First-principles data

1. Q³ α-cristobalite SiO2(101) surface (4.9 SiOH nm⁻²), band of the rock of CH3 bonded to Ga (mixed with the motion of the slab's own bonds; 4 modes per cell) at the reacting site after the step O-SiMe3* + GaMe3 → O-GaMe2* + SiMe4 (earlier: SiMe3(NMe2) binds at O-H and loses NMe2 as HNMe2), simulation cell of 1.6 nm²: DFT-PBEsol (remark: not checked against measurements; the product may have lower forms; less sure, as it couples to atoms that were held; rough, from few k-points) infrared intensity (per cell, summed over both in-plane directions) 380 km/mol
2. amorphous In-Zn-O with In:Zn = 1:5, O atom (bonded to 3 In and 1 Zn; 3.18 Å from the defect) at an O vacancy (charge +2; the missing O was bonded to 1 In and 3 Zn; nearest metals Zn at 2.0 Å, Zn at 2.2 Å, Zn at 2.5 Å, In at 2.6 Å and In at 3.3 Å): HSE06 on r2SCAN geometries (remark: such values missed their lab check; a learned potential made the glass) quadrupole coupling C_Q of ¹⁷O 3.29 MHz
3. solid Ti(C9H15N2)(C5H5)Cl2 (C9H15N2 has SMILES CC(C)c1cc(C(C)C)[n-]n1), molecular crystal, space group P21/c, 12 formula units per primitive cell: r2SCAN+rVV10//rev-vdW-DF2 (remark: the same calculation in rev-vdW-DF2 missed its lab check on differences between like compounds) static sublimation energy (no vibrations) 132.6 kJ/mol, sublimation enthalpy at 298 K (estimated as the static energy minus 2RT) 127.7 kJ/mol
4. aqueous conversion of [LaBr(H2O)7]²⁺ (square antiprismatic, singlet) to [LaBr(H2O)9]²⁺ (bicapped square antiprismatic, singlet), water in the balanced reaction taken as liquid: LC-ωPBE-D3(BJ)/SMD//B3LYP-D4 with no outer waters (remark: not checked against measurements) standard Gibbs energy change at 25 °C 26.9 kJ/mol
5. (V_O + H) complex near the SiO2/Si0.75Ge0.25(001) interface with Si0.75Ge0.25 coherently strained to Si, 5.6 Å deep in a-SiO2, measured from interface 1: DFT-HSE06 (remark: one site in one model) net spin moment (charge state 0) 1 μB, length of the H atom's shortest bond, to Si (charge state 0) 1.469 Å, intrinsic atomic orbital (IAO) charge of the H atom (charge state 0) -0.19 e, largest Hirshfeld spin of one atom, on Si (charge state 0) 0.62 μB
6. Sn atom occupying an Ti site in amorphous Ti47N33O20, unweighted average over sites: RPBE on r2SCAN geometries (remark: not checked against measurements; a learned potential made the glass; some hops don't start from their lowest state; sites were chosen for an easy hop of the host's atom) barrier to hop into a neighbouring Ti vacancy 0.56 eV
7. clean Ni(111) single-crystal surface, ordered monolayer of the thiol C11H24S (R-SH → RS* + ½ H2, R = undecyl): rev-vdW-DF2 (remark: this kind of calculation missed its lab check) packing density with the lowest energy per molecule (out of 3.85, 4.81 and 5.5) 4.81 molecules/nm²
8. Al(CH3)Cl* dissociating to AlCl* + CH3* on Al/Cu-terminated θ-CuAl2 (101): RPBE//rev-vdW-DF2 (remark: this method puts whole depositions too far uphill) reaction energy (each species adsorbed separately) 0.00 eV
9. (11-20) surface of AlN, otherwise clean, reaction N2H4(g) + H* → N2H3* + H2(g) (exchange with a surface group; the molecule's H atom bonds to the surface group's H atom, and the rest of the molecule stays on the surface) at a surface Al atom, simulation cell of area 1.07 nm²: r2SCAN+rVV10 change in the cell's outward dipole (after the step, with any gaseous product gone, from the surface before the step) 0.34 e Å
10. tetragonal Al3Ru2 in I4/mmm, Mo diffusion via vacancies, substituting for Ru, as a complex with a vacant Ru site: DFT-r2SCAN Bader charge of Mo (in the lowest state) -1.19 e, magnetic moment of Mo (in the lowest state) 0 μB, relaxation volume (in the lowest state) 3.7 Å³, shortest Mo-Ru distance (in the lowest state) 2.46 Å, shortest Mo-Al distance (in the lowest state) 2.63 Å
11. a-SiC:H with 42 at.% H (modeled as Si40C44H60), reaction Si-Si + H2S → Si-SH + H-Si of one molecule with one Si-Si bond, single site chosen for a low-energy TS: bond length 2.4 Å, Si under attack bound to 3 C and 1 Si, departing Si bound to 3 C and 1 Si with angles of 96°, 101° and 118° to that bond: PBE0-D3(BJ) on r2SCAN+rVV10 geometries (remark: barely checked against measurements; the glass is a bond-switching model; other bonds change too; probably about 0.2 eV too low, to judge by coupled cluster on molecules) transition-state energy (relative to the free gas and the empty glass) 0.91 eV, activation barrier (from the molecule's lowest state beside the bond) 1.27 eV
12. rhombohedral LaAlO3 in R-3c, Co on Al's site: DFT-r2SCAN distance from the Co atom to its nearest neighbour, O (charge +2) 1.86 Å, displacement of the Co atom from the lattice site (charge +2) 0.00 Å, distance from the Co atom to its nearest neighbour, O (charge +1) 1.88 Å, displacement of the Co atom from the lattice site (charge +1) 0.00 Å, distance from the Co atom to its nearest neighbour, O (charge 0) 1.92 Å, displacement of the Co atom from the lattice site (charge 0) 0.00 Å
13. second intermediate in the aqueous cleavage of the Si-O bond of SiF3-OHf(OH)3 (a cluster model of a silicate of Hf) by HF, 3 further explicit waters, etchant at 1 mol/L, associative path; at this point: adduct: B3LYP-D4/C-PCM Si-O distance (bond to the leaving group) 1.691 Å
14. clean TiN(100) surface, one impact of a neutral 5 eV Cl atom, 0 K slab, normal-incidence trajectory whose line lies 1.08 Å from N at the top and 1.12 Å from Ti 0.2 Å under the top, taken at the projectile's force maximum: r2SCAN+rVV10 on r2SCAN geometries (remark: not checked against measurements; one trajectory, not a mean) potential energy (relative to the slab at rest and the projectile far away) 2.42 eV
15. 7.5 F/nm² adsorbed on the initially bare 4H-SiC (11-20) surface, cell area 1.07 nm²: r2SCAN+rVV10 mean Bader charge (added F bonded to 1 Si) -0.87 e, mean F-Si bond length (added F bonded to 1 Si) 1.590 Å
16. a-InGaZnO4 (6.9 OH/nm²), band of the rock of CH2 bonded to C and N (mixed with the rock of CH3 bonded to C; the higher in wavenumber of 2 such; one mode per cell) at the reacting site before the step O-H* + O-SiH2(NEt2)* → (O)2SiH2* + HNEt2 (earlier: SiH2(NEt2)2 binds at O-H and loses NEt2 as HNEt2), simulation cell of 1.2 nm²: r2SCAN+rVV10 (remark: one small patch, and a learned potential made the glass) share of the named motion in the band 37 %
17. gaseous HfFCl3, name: trichlorofluorohafnium: binary-encounter-Bethe (BEB) theory on G0W0 levels//ωB97X-D3(BJ) (remark: not checked against measurements) total electron-impact ionization cross section at 15 eV 1.41 Å², total electron-impact ionization cross section at 20 eV 4.99 Å², total electron-impact ionization cross section at 30 eV 9.77 Å², total electron-impact ionization cross section at 50 eV 13.6 Å², total electron-impact ionization cross section at 70 eV 14.5 Å², total electron-impact ionization cross section at 100 eV 14.2 Å²
18. pre-reaction complex for the gas-phase abstraction reaction Ga(C2H5)3 + CH3 → Ga(C2H4)(C2H5)2 + CH4, 2S+1 = 2: ωB97M-V//ωB97X-D3(BJ) (remark: not checked against measurements) enthalpy at 298 K relative to the separated reactants -21.7 kJ/mol
19. atomic I on Co/Si-terminated CoSi(100) precovered with 1.9 cyclopentadienyl (Cp) groups per nm², A = 1.56 nm²: RPBE//rev-vdW-DF2 (remark: the same calculation in rev-vdW-DF2 missed its lab check on clean surfaces; the clean surface's cell may differ in width) change in adsorption energy from the clean surface (positive if weaker) -0.04 eV
20. Si(100)-2×1 slab with the dangling bond of every dimer atom saturated by one H, reaction Si-H* + P(NMe2)3 → Si-P(NMe2)2* + HNMe2 (ligand exchange on a hydrogen-ended surface), simulation cell of area 1.18 nm²: rev-vdW-DF2//r2SCAN+rVV10 (remark: not checked against measurements) activation barrier (from the adsorbed state) 0.96 eV, transition-state energy (relative to the separated reactants) 0.43 eV, overall barrier (largest rise from any state to a later one, desorption included) 0.96 eV
21. orthorhombic hafnium(IV) oxide in Pca2_1, Y_Hf, charge +1, spin 1, about C1 symmetry, nucleus: O with 3 Hf at 2.13 to 2.27 Å and 1 O at 2.33 Å, with the most spin: r2SCAN on HSE06 geometries (remark: a lower, rearranged state exists; the defect's images may have set the spin's place; the electron may be partly the host's own) quadrupole coupling eQVzz/h of ¹⁷O -7.39 MHz, net spin on the atom (in its Voronoi cell) 0.518 electrons
22. amorphous Ga-Zn-O with Ga:Zn = 1:5, Zn atom (bonded to 4 O and 1 H; to 4 O without the defect; 1.78 Å from the defect) at interstitial H (charge -1; as H on metal; nearest metals Zn at 1.7 Å, Zn at 1.8 Å, Zn at 2.8 Å, Zn at 3.3 Å and Zn at 3.4 Å): HSE06 on r2SCAN geometries (remark: such values missed their lab check; a learned potential made the glass; usually not the lowest form at this charge) quadrupole coupling C_Q of ⁶⁷Zn 15.4 MHz
23. gas-phase oxidative addition Mo(EtCp)2 + CH4 → MoH(EtCp)2(CH3): ωB97X-D3(BJ) Hirshfeld charge on the Mo in the first reactant 0.36 e, C-H distance (reacting bond in the second reactant) 1.10 Å, C-H Mayer bond order (reacting bond in the second reactant) 1.00, Hirshfeld charge on the C in the second reactant -0.17 e
24. OH-terminated m-ZrO2(-111) (4.5 bridging OH nm⁻²), surface O atom (bonded to 3 Zr, and to Hf of the adsorbate; 1.1 Å below the adsorbate-free surface's top heavy atom; one of 2 alike) beside the adsorbed product of the step O-H* + O-Hf(NMe2)3* → (O)2Hf(NMe2)2* + HNMe2 (earlier: Hf(NMe2)4 binds at O-H and loses NMe2 as HNMe2), surface coverage 0.75 nm⁻²: r2SCAN+rVV10 (remark: the product may have lower forms) shortest bond length O-Zr 2.13 Å, longest bond length O-Zr 2.34 Å, bond length O-Hf (to the adsorbate) 2.47 Å